Simulation summary

CdZnGeO4 (Imma), substitutional Hg on the Zn site, 1 in 4 | OFR2 (remark: doubtful: it includes the strain energy of another functional's geometry) | substitution energy 2.9 eV
In2BiSe2S2 (Imma) | HSE06 hybrid DFT | electronic density of states near the Fermi level (within about 0.4 eV) 0.216 states/eV per atom
LaAuAs (P6_3/mmc), substitutional Sn on the As site, 1 in 8 | HSE06 hybrid DFT | electronic density of states near the Fermi level (within about 0.4 eV) 0.531 states/eV per atom
SrBi2O4 (R-3m), substitutional Ge on the Bi site, 1 in 8 | r2SCAN+D3(BJ) | mean separation between the doped site and its nearest neighbour (NN) 1.728 Å | per-atom volume change ΔV/V_0 -4.497 %